First-principles data

r²SCAN+rVV10 predicts that an unsupported 6-cation-layer ZrO2 (001) slab cleaved from the antipolar Pbca phase (indices based on a 10.1 × 5.3 × 5.1 Å unit cell, no adsorbates, 2 La_Zr + 1 V_O per 53 Å² cell, dopants at the slab center) (remark: not checked against measurements; the doped film is only metastable) has an average effective coordination number of La of 7.55, an average bond length around lanthanum of 2.462 angstrom, an average q_Bader(La) of 2.15 e, a La–La nearest-neighbour separation of 4.87 angstrom, a distance from the O vacancy to the nearest La atom of 1.79 angstrom and a mean change in the vectors of bonds distant from the dopant sites of 0.08 angstrom. r²SCAN+rVV10 gives a freestanding (-111)-oriented monoclinic Hf0.5Zr0.5O2 (P21/c) thin film with a thickness of 6 cation layers (Hf and Zr in alternate planes, with 2 H2O taken up on each face, doped with 1 La for Hf and 1 interstitial H per 44 Å² cell, dopants in the second cation layer at the face with the higher vacuum level before doping) (remark: not checked against measurements) an average effective coordination number of La of 6.7, an average bond length around lanthanum of 2.353 angstrom, an average q_Bader(La) of 2.16 e, a distance between the closest pair of La and H atoms of 3.21 angstrom and a mean change in the vectors of bonds distant from the dopant sites of 0.02 angstrom.